Compound  Space group  Method  Result
Ti8CoNi3  P4/mmm  r²SCAN  elastic constant (C11) 255 GPa; elastic constant (C12) 86.7 GPa; elastic constant (C13) 116 GPa; elastic constant (C33) 199 GPa; elastic constant (C44) 79.3 GPa; elastic constant (C66) 62.6 GPa
trigonal LiSrVF6  P-31c, no. 163  r²SCAN+U  net magnetic moment 0.22 μB/atom
orthorhombic MgCrF5  P212121, no. 19  r²SCAN+U  electron density of states mass 5.4 m_e; effective density of conduction states at 300 K 3.2e+20 per cm³; distance to the next conduction band of its spin 0.00 eV; distance to the conduction bottom of the other spin 1.20 eV; hole mass 25 m_e; hole density of states mass 20 m_e
orthorhombic RbSbB2O6  Pmn21, no. 31  r²SCAN  distance to the next valence band 0.00 eV
monoclinic EuBr3·6H2O  P2/c, no. 13  r²SCAN+rVV10  elastic constant (C44) 5.0 GPa; elastic constant (C55) 9.0 GPa; elastic constant (C66) 9.8 GPa; elastic constant (C15) 2.5 GPa; elastic constant (C25) 1.3 GPa; elastic constant (C35) -2.3 GPa
LiTlThS3  Cmcm  r²SCAN+rVV10  mean electron effective mass 1.30 m_e
monoclinic KNaMnBr4  P21/m, no. 11  HSE  calculated band gap 4.64 eV
hexagonal Sc3Ru3Ge2B  P-62m, no. 189  r²SCAN  absorption of a small sphere in water (400 to 700 nm) 11 μm²/μm³; absorption of a small sphere in water (700 to 1350 nm) 2.4 μm²/μm³
CdI2-type VCl2  -  r²SCAN+U+rVV10  distance to the next valence band of its spin 0.00 eV
orthorhombic Ta2PdTe5  Cmcm, no. 63  r²SCAN+rVV10  mean Bader basin volume (Pd) 19.3 Å³; mean Bader basin volume (Ta) 15.1 Å³; mean Bader basin volume (Te) 34.3 Å³
orthorhombic SrIrPtAl5  Imm2, no. 44  r²SCAN  resistivity times mean free path along worst axis 20.7 ×10⁻¹⁶ Ω m²
tetragonal VCo5Ga4  P4/mmm, no. 123  r²SCAN  plasma frequency 2.57 eV; rms Fermi velocity 2.48 ×10⁵ m/s; resistivity times mean free path 21.1 ×10⁻¹⁶ Ω m²; lowest plasma frequency 1.98 eV; highest plasma frequency 2.82 eV; resistivity times mean free path along best axis 17.7 ×10⁻¹⁶ Ω m²
PaIO6  R-3  r²SCAN  field gradient Vzz (Pa) -8.14 ×10²¹ V/m²; field gradient's asymmetry (Pa) 0.00; field gradient Vzz (I) -0.48 ×10²¹ V/m²; field gradient's asymmetry (I) 0.00; quadrupole coupling size (I) 7.98 MHz; highest NQR line (I) 2.40 MHz
SrCa2Pd6Pt3  R-3m  r²SCAN  unscreened plasma energy of free electrons 3.04 eV; least unscreened plasma energy over polarisations 2.79 eV; lowest plasmon 8.76 eV; plasmonic quality −ε1/ε2 at 633 nm 0.37; sunlight absorbed by an opaque piece 38 %; daylight through a 10 nm film 25 %
SrFeF4  C2/c  r²SCAN+U  mean spins with what they induce (Fe) 4 μB
monoclinic Na9U3Si4O20F2  P2/m, no. 10  r²SCAN+U  mean Bader basin volume (Na) 8.6 Å³; mean Bader basin volume (U) 15.0 Å³; mean Bader basin volume (Si) 2.8 Å³; mean Bader basin volume (O) 17.1 Å³; mean Bader basin volume (F) 17.2 Å³